- rutile SnO₂(110) bearing terminal and bridging OH at 4.7 and 4.7 nm⁻² respectively, C atom (in C4H10Ga; bonded to 3 H and C; one of 2 alike) of the adsorbed product of the step O-H* + GaEt3 → O-GaEt2* + C2H6, adsorbate coverage of 0.78 per nm²: r2SCAN on r2SCAN+rVV10 geometries (remark: the product may have lower forms) Bader charge on C in the ground state 0.03 e, Bader charge of C with the core hole (hole charge included) -1.07 e, adsorbate's uptake of Bader electrons in response to core ionisation (overstates the charge transfer) 0.10, initial-state C 1s CLS range over like atoms (max − min) 0.24 eV
- amorphous mixed oxide of indium, gallium and zinc in the atomic proportions 10:1:1, In atom (neighbours O at 2.17, 2.20, 2.21, 2.29 and 2.31 Å; H at 1.81 Å; nearest metal In at 3.36 Å; 1.81 Å from the defect) at interstitial H (charge -1; as H on metal; nearest metals In at 1.8 Å, In at 2.6 Å, In at 2.9 Å, In at 3.0 Å and In at 3.1 Å): HSE06 on r2SCAN geometries (remark: such values missed their lab check, which had only other elements; a learned potential made the glass; the structure isn't a minimum in HSE06; usually not the lowest form at this charge) C_Q(¹¹⁵In) -287 MHz, η_Q 0.55
- Gd-doped polar orthorhombic Hf₀.₅Zr₀.₅O₂ (Pca2₁) with Gd on 12.5% of cation sites and charge-compensating vacancies on 3.12% of O sites, epitaxially strained to the (001) plane of the polar phase at -2% biaxial strain, in its own lowest-energy orientation, single Hf₁₄Zr₁₄Gd₄O₆₂ SQS: LDA (remark: not checked against measurements) smallest pseudocubic lattice constant 4.943 angstrom, b_pc (a_pc ≤ b_pc ≤ c_pc) 5.102 angstrom, longest edge of the pseudocubic cell 5.248 angstrom
- α-cristobalite SiO2(101) with 4.9 single silanols per nm², band of the antisymmetric Hf-N stretch of N bonded to two C and Hf (mixed with the rock of CH3 bonded to N; symmetric N-C stretch of CH3 bonded to N; one mode per cell) at the reacting site after the step Ge-O-H* + Hf(NMe2)4 → Ge-O-Hf(NMe2)3* + HNMe2 (earlier: GeCl4 binds at O-H and loses Cl as HCl, then H2O replaces the grafted group's Cl with OH, releasing HCl (three times)), 1.6 nm² cell: PBEsol (remark: such values missed their lab check in r2SCAN+rVV10; the product may have lower forms) harm. freq. 529 cm⁻¹
- Pt(111) with adsorbed CHCCHCHCO: RPBE//rev-vdW-DF2 (remark: the same calculation in rev-vdW-DF2 missed its lab check) ΔE_f (vs. CH₄(g), H₂O(g), H₂(g)) 7.56 eV
- gallium zinc oxide (amorphous, 1 Ga per 2 Zn), O atom (bonded to 1 Ga and 3 Zn at 1.90 to 2.12 Å), quenched structure 5, no defects: r2SCAN (remark: such values missed their lab check; a learned potential made the glass; the sign means little, as η is near 1) NQCC C_Q for ¹⁷O -3.25 MHz, η_Q 0.94
- (111)-oriented SrF₂ surface, top Sr atom (originally bonded to 7 F) carrying 2 CF3COO (the surface has 2 F fewer), 1.29 nm² surface cell: r2SCAN+rVV10 Bader atomic charge of Sr 1.71 e, total net charge on the ligands (Bader) -1.75 e, outward displacement Δz of the strontium atom 0.01 angstrom, shortest bond distance from the Sr atom to the surface 2.42 angstrom, number of remaining Sr–surface bonds 5
- SiHCl2 adsorbed on Si-terminated C54-TiSi2(111) precovered with 3.9 (Cp) per nm², surface cell area 1.82 nm²: rev-vdW-DF2 (remark: this method missed its lab check on clean surfaces; the layer has a lower arrangement that the search missed) ΔE_f (vs. HCl(g), SiH₄(g), H₂(g)) -1.43 eV
- gas-phase ligand exchange TiH(N(CH3)2)2Cl + SiH4 → TiH2(N(CH3)2)2 + SiH3Cl: PBE0-D3(BJ)//ωB97X-D3(BJ) (remark: not checked against measurements) enthalpy change of the reaction at 298 K 132.6 kJ mol⁻¹
- a-InGaZnO₄ cooled at a rate of 3 × 10¹² K/s, Zn atom (bonded to 4 O; 2.48 Å from the defect) at an O vacancy holding two H (charge +2; as one H on metal and a hydroxyl; the missing O was bonded to 2 In and 2 Zn; nearest metals In at 2.1 Å, In at 2.1 Å, Zn at 2.2 Å, Zn at 2.5 Å and Ga at 3.4 Å): HSE06 on r2SCAN geometries (remark: such values missed their lab check; a learned potential made the glass) ⁶⁷Zn quadrupolar coupling constant C_Q 13.4 MHz
- ordinary bond between two Si atoms with extra F close to where SiO₂ meets the (001) face of silicon (interface model 2), 1.9 Å from interface 1 on the Si side: r2SCAN (remark: one site in one model; a metastable level in HSE06; the same calculation in HSE06 missed its lab check) E(+1/0) − E_V, with E_V of Si 0.70 eV
- gallium zinc oxide (amorphous, 1 Ga per 5 Zn), Zn atom (bonded to 5 O; to 4 O without the defect; 3.72 Å from the defect) at an O vacancy (charge +2; the missing O was bonded to 4 Zn; nearest metals Zn at 1.6 Å, Zn at 1.9 Å, Zn at 2.2 Å, Zn at 2.5 Å and Zn at 3.1 Å): LAK on r2SCAN geometries (remark: such values missed their lab check; a learned potential made the glass; includes a lasting rearrangement of the glass) ⁶⁷Zn quadrupolar coupling constant C_Q -9.7 MHz